Calculated properties

According to DD-PBE0 on HSE06 geometries, a scandium–sulfur defect pair (Sc_Hf–S_O) in monoclinic HfO2 (P2_1/c) (charge 0, spin 1/2, on the O site with 3 Hf at a mean 2.08 Å, about C1 symmetry, nucleus: Hf with 6 O at 2.04 to 2.21 Å and 1 S at 2.85 Å, 2.85 Å from the atom with the most spin) (remark: this charge is never the stable one) has a net spin on the atom (in its Voronoi cell) of 0.026 electrons. According to hybrid DFT (HSE06), a scandium–chlorine defect pair (Sc_Si–Cl_C) in 4H-SiC (4H polytype, charge +1, spin 1/2, on the quasi-cubic site of C and the quasi-cubic site of Si, about Cs symmetry, nucleus: Si with 4 C at 1.89 to 1.90 Å and 1 Si at 2.61 Å, 2.61 Å from the atom with the most spin, mean of 2 alike) has a net spin on the atom (in its Voronoi cell) of 0.063 electrons, a net s spin on the atom (in its PAW sphere) of 0.002 electrons, a net p spin on the atom (in its PAW sphere) of 0.003 electrons and a net d spin on the atom (in its PAW sphere) of 0.017 electrons.